{"compound": "InGaZnO4 (amorphous)", "system": "Ga atom (bonded to 4 O at 1.83 to 1.94 Å), non-defective cell, melt-quench realization 5", "method": "r²SCAN with semicore states", "remark": "such values missed their lab check; a learned potential made the glass", "⁷¹Ga quadrupole coupling constant (C_Q) [MHz]": 20.7}
{"compound": "S vacancy with added 2 F near the interface of amorphous SiO2 on monolayer MoS2", "system": "distance to interface 1 = 1.5 Å, in 1L-MoS2", "method": "HISS", "remark": "one site in one model; the defect moves or rebonds away from this site; includes a wider rearrangement of the stack; not checked against measurements", "binding energy (positive if bound) relative to 2 free F atoms (Fermi level at mid-gap of monolayer MoS2) [eV]": 6.97}
{"compound": "the gas-phase dissociative ionization e⁻ + AlClBr → AlBr⁺ + Cl + 2 e⁻", "method": "r²SCAN-D4//ωB97X-D3(BJ)", "remark": "not checked against measurements", "thermochemical threshold at 0 K [eV]": 12.15}
{"compound": "gas-phase reaction SiCl3I → SiCl3 + I", "method": "r²SCAN+rVV10//PBE0-D3(BJ)", "molar enthalpy of reaction at 298 K [kJ mol⁻¹]": 285.8}